Simulation summary

BeHg$_3$S$_4$ [I$\bar{4}$2m], (114) facet / r²SCAN / surface formation energy 0.4 J/m²
CdSe$_3$Zn$_2$ [Cmc2$_1$], (310) facet / r2SCAN+rVV10 / surface formation energy 0.5 J/m²
LiSc4B4O2N [P-3m1, trigonal] / GGA-PBEsol / B$_0$ 160 GPa
CuBeAuSiTe4 [I-4, tetragonal], temperature: 600, bands: hse06, carriers: electrons, doping: 19 / phonons at Γ and the response to a field (r2SCAN+rVV10) / ε$_{static}$ as supplied to AMSET 13.2 / effective polar optical phonon energy 20 meV